With r²SCAN+rVV10, we obtain for the band of the umbrella of GeH3 bonded to Ge (2 modes per cell) at the reacting site after the step Ge2H6(g) → GeH3* + GeH3* (at the two atoms of one dimer (bare Ge and bare Ge)) on otherwise H-covered Ge(001)-2×1 (2.6 nm² cell) (remark: the product may have lower forms) an intensity-weighted ⟨ν̃_harm⟩ of 762 cm^-1 and a harmonic band position after H → D exchange of 547 cm^-1.

Calculations on O diffusion along the Ir(111)/N-terminated WC-type TaN(0001) coincidence interface (commensurate 16:13 interface supercell, rotated 13.9°, TaN strained 2.7%/2.7%) with PBEsol (remark: the same calculation in r2SCAN missed its lab check; an idealized interface; metastable, as the host can rebuild around the defect; some host atoms leave their sites in the lowest form) yield an energy of O in the interstitial position above its ground-state configuration there of 0.00 eV.

Calculations on a Si dangling bond (backed by three C) with added SH near the interface of Al2O3 on 4H-SiC(0001) (0.9 Å inside 4H-SiC from interface 1, Al2O3/4H-SiC on the (0001) Si face) with HISS (remark: one site in one model; the site was built around H, so may be tight; a lower structure may be missing; the passivant also bonds to other atoms; the passivant doesn't stay bonded at the defect; the defect moves or rebonds away from this site; its depth differs with its charge; not checked against measurements) yield a SH binding energy (positive = bound) vs. the free radical, charge state +1 before and after of 0.21 eV and a binding energy (positive if bound) relative to a free SH radical (Fermi level at the VBM of 4H-SiC) of 1.24 eV.

With PBEsol, we obtain for the band of the symmetric Hf-O stretch of OH bonded to Hf (mixed with the motion of the slab's own bonds; one mode per cell) at the reacting site before the step O-H* + O-Hf(OH)3* → (O)2Hf(OH)2* + H2O (earlier: HfCl4 binds at O-H and loses Cl as HCl, then H2O replaces the grafted group's Cl with OH, releasing HCl (three times)) on amorphous SiO2 surface carrying 4.1 × 10¹⁴ OH/cm² (in-plane cell area of 1.5 nm²) (remark: such values missed their lab check in r2SCAN+rVV10; one small patch, and a learned potential made the glass; less sure, as it couples to atoms that were held) a harm. freq. of 690 cm^-1.

Calculations on [Bi(NH2OH)(H2O)7]³⁺(aq) ⇌ [Bi(NH2OH)(OH)(H2O)5]²⁺(aq) + H2O(aq) + H⁺(aq) (ligand, in any protonation state: hydroxylamine) with PBE0-D3(BJ)/SMD//B3LYP-D4 with 12 explicit outer waters (remark: the same calculation in ωB97M-V/SMD missed its lab check; the method's mean absolute error on like measurements is 2.2 log units) yield an acid dissociation constant (pKa) at 25 °C of -0.1.

Calculations on the aqueous cleavage of the Hf-O bond of Hf(OH)3-OTi(OH)3 (a cluster model of doped or mixed HfO2) by HCl (3 further explicit waters, etchant at 1 mol/L, its parts already together, a path on which the metal first binds the new group) with ωB97M-V/SMD//B3LYP-D4 (remark: this method missed its lab check; the metal has fewer neighbors than in many solids, so may react far more easily than its film; the metal may hold too few waters; ωB97M-V's barriers on metals are below measured ones; forms with a further bridge, which can be much lower, were left out) yield an activation free energy at 25 °C (largest rise from the reactants or any earlier minimum) of 64.8 kJ/mol and a log10 of the Eyring rate constant per bond (s⁻¹) at 25 °C and 1 M preassociated etchant of 1.4.

Calculations on NbC in Fm-3m, no. 225 (under [100] uniaxial tensile stress) with RPBE yield a true stress at 1% tensile strain of 5.64 GPa, a true stress at 2.5% tensile strain of 12.9 GPa and a true stress at 5% tensile strain of 22.3 GPa.

With r²SCAN, we obtain for Th in fcc Ir: grain-boundary diffusion, Σ9 (114)[1-10] symmetric tilt (remark: this method missed its lab check) a ΔE_seg (reference: most stable solute site in bulk Ir, negative = segregation favored) of -3.53 eV.

Calculations on a C atom (bonded to 3 H and N; one of 8 alike) of intact adsorbed Zr(NMe2)4 on bare NiAl (110) substrate (areal coverage of 1.08 per square nanometer) with r²SCAN ΔSCF on r²SCAN+rVV10 geometries (remark: not checked against measurements) yield a core-level C 1s binding-energy shift (relative to C bonded to 3 H and N in gaseous Zr(NMe2)4, a mean over 8 such atoms, after adding the adsorbate-free surface's work function) of -0.73 eV, an initial-state part of the C 1s shift (relative to C bonded to 3 H and N in gaseous Zr(NMe2)4, a mean over 8 such atoms, after adding the adsorbate-free surface's work function) of 1.18 eV and a final-state (screening) part of the C 1s shift (relative to C bonded to 3 H and N in gaseous Zr(NMe2)4, a mean over 8 such atoms, after adding the adsorbate-free surface's work function) of -1.91 eV.

Calculations on Sb on Hf's site in HfZrO4 in Pc (polar orthorhombic phase, Hf and Zr in alternate (001) planes, charge 0, spin 1/2, about C1 symmetry, nucleus: O with 1 Hf at 2.06 Å and 2 Zr at 2.06 to 2.18 Å, 2.59 Å from the atom with the most spin) with r²SCAN on HSE06 geometries (remark: this charge is never the stable one) yield an electric quadrupole interaction constant eQV_zz/h of O-17 of -1.40 MHz and a site spin magnetisation (Voronoi-cell integration) of 0.046 electrons.

With PBEsol, we obtain for the band of the antisymmetric deformation of CH3 bonded to C (the higher in wavenumber of 2 such; one mode per cell) at the reacting site before the step Et* + H* → C2H6 (earlier: C2H6 dissociates at a bond to H) on pristine Rh(111) slab (in-plane cell area of 1.0 nm²) (remark: such values missed their lab check in r2SCAN+rVV10) a harm. freq. of 1453 cm^-1.

With a mean-field microkinetic model on optB88-vdW//rev-vdW-DF2 (worse than guessing on published processes), we obtain for thermal-mode ALD Pt on Pt(111) (precursor: PtF6, co-reactant: B2H6) (doses: 10 Pa for 2 s then 100 Pa for 10 s, with 5 s purges) (remark: this model missed its lab check; depends on steps whose barriers are unknown; saturation is unsure, as dense layers rebuild the surface; self-limited growth) a net growth per cycle (GPC) of Pt at 200 °C of 0.88 atoms/nm², a net growth per cycle (GPC) of Pt at 300 °C of 1.5 atoms/nm² and a net growth per cycle (GPC) of Pt at 400 °C of 9.4 atoms/nm².

Calculations on an O atom (bonded to 2 In and 2 Zn; 3.75 Å from the defect) at an O vacancy holding one H (charge -1; as H on metal; the missing O was bonded to 2 In and 2 Zn; nearest metals Zn at 1.8 Å, In at 1.8 Å, Zn at 2.3 Å, In at 2.3 Å and Zn at 3.3 Å) in In-Zn-O in the amorphous phase (In:Zn at. ratio 2:1) with r²SCAN (remark: not checked against measurements; a learned potential made the glass; the structure isn't a minimum in HSE06; it may ionize in a larger cell; metals trap two of the electrons, and in HSE06 such forms are almost never as stable as charge +1; without the cell's charged background, about 0.2 eV higher per unit of positive charge; with the core hole its sign may differ) yield an O 1s BE shift (initial state only) vs. mean O BE of the defect-free film of -0.05 eV and a change in the atom's initial-state O 1s binding energy on introducing the defect of -0.29 eV.

Calculations on Mg on Hf's site next to Ta on Hf's site in monoclinic HfO2 in P21/c (charge -2, spin 1/2, about C1 symmetry, nucleus: O with 3 Hf at 2.11 to 2.26 Å and 1 Ta at 2.21 Å, 2.21 Å from the atom with the most spin) with PBEsol on HSE06 geometries (remark: the sign means little, as η is near 1) yield an electric quadrupole interaction constant eQV_zz/h of O-17 of 0.92 MHz.

With rev-vdW-DF2 on r²SCAN+rVV10 geometries, we obtain for one N2 molecule in amorphous TiSi2O6 network (remark: not checked against measurements; a learned potential made the glass) a solution energy E_sol at the lowest-energy site (gas-phase reference, negative = bound, median over 5 simulation cells) of -0.25 eV.

Calculations on Os2Al3 in I4/mmm with r²SCAN (remark: not checked against measurements) yield a bulk Sharvin conductance per unit area in the [1-10] direction at room temperature of 0.558 ×10¹⁵ S/m².